{"formula": "MgLu2Ge2 (100) surface", "sg": "P4/mbm", "case": "10.6 Å thick layer", "xc": "r2SCAN", "density of states within about 0.2 eV of the Fermi level [states/eV per atom]": 0.341}
{"formula": "Ti2TaZn", "sg": "P4/mmm", "xc": "PBEsol", "density of states within about 0.2 eV of the Fermi level [states/eV per atom]": 1.310, "mean Fermi velocity [10⁵ m/s]": 2.897}
{"formula": "Ta5Ru", "sg": "Cmmm", "xc": "vdW-DF2", "density of states within about 0.2 eV of the Fermi level [states/eV per atom]": 0.801}
{"formula": "AlCu (010) surface", "sg": "P2_1/m", "case": "8.0 Å thick layer", "xc": "MS-PBEl", "density of states within about 0.2 eV of the Fermi level [states/eV per atom]": 0.328}